Relaxed structures from a DFT study of the aqueous cleavage of the Si-Ge bond of SiH2(GeH3)-GeH3 (a cluster model of SiGe) by OH⁻; 1 further explicit water

They can include metastable forms and fragments. Learned potentials proposed many of the starting structures.

The reactants' complex (2 Ge, 11 H, 2 O and 1 Si atoms, charge -1, singlet), relaxed in B3LYP-D4 in a continuum of water:
16
pbc="F F F"
Ge 1.164 -1.178 1.108
Si 0.502 1.113 0.962
Ge 0.938 1.959 -1.229
O -2.041 -1.027 -1.7
O -2.584 -1.59 0.718
H 0.676 -1.975 -0.117
H 0.612 -1.853 2.381
H 2.705 -1.269 1.15
H -0.942 1.264 1.279
H 1.272 1.91 1.956
H 2.436 1.821 -1.571
H 0.552 3.449 -1.353
H 0.137 1.17 -2.286
H -1.314 -0.388 -1.696
H -1.89 -2.151 1.093
H -2.224 -1.254 -0.696

The products' complex (2 Ge, 11 H, 2 O and 1 Si atoms, charge -1, singlet), relaxed in B3LYP-D4 in a continuum of water:
16
pbc="F F F"
Ge -0.491 -1.572 1.175
Si -2.045 0.03 0.263
Ge 1.699 0.158 -1.932
O -1.778 1.528 0.756
O 0.614 2.126 1.619
H 0.998 -1.219 0.936
H -0.687 -2.997 0.59
H -0.637 -1.73 2.713
H -1.979 -0.156 -1.226
H -3.399 -0.502 0.643
H 0.885 -1.133 -2.117
H 2.906 -0.118 -1.02
H 2.199 0.65 -3.304
H -0.31 1.889 1.274
H 0.811 1.24 -1.296
H 1.214 1.808 0.928

An intermediate (2 Ge, 11 H, 2 O and 1 Si atoms, charge -1, singlet), relaxed in B3LYP-D4 in a continuum of water:
16
pbc="F F F"
Ge 0.025 -0.983 -1.974
Si 1.002 -1.608 0.121
Ge -1.785 1.155 1.3
O 2.198 -0.559 0.585
O 1.411 2.015 0.682
H 0.977 -1.325 -3.143
H -0.269 0.529 -2.044
H -1.3 -1.738 -2.22
H -0.056 -1.726 1.16
H 1.659 -2.934 -0.012
H -2.141 0.253 2.575
H -3.085 2.085 1.439
H -2.459 0.153 0.249
H 1.957 0.408 0.618
H 1.429 2.411 -0.204
H 0.438 1.861 0.867

An intermediate (2 Ge, 11 H, 2 O and 1 Si atoms, charge -1, singlet), relaxed in B3LYP-D4 in a continuum of water:
16
pbc="F F F"
Ge 1.366 0.3 -1.719
Si -0.164 -0.305 0.003
Ge 1.357 1.808 1.468
O -1.197 -1.48 -0.756
O -3.709 -1.973 0.195
H 1.219 1.785 -2.121
H 2.834 0.09 -1.281
H 1.178 -0.525 -3.027
H 0.414 -1.078 1.129
H -1.237 0.651 0.35
H 1.278 3.363 1.107
H 0.886 1.967 2.988
H 2.923 1.788 1.782
H -0.763 -2.281 -1.089
H -2.788 -1.813 -0.128
H -3.597 -2.298 1.1
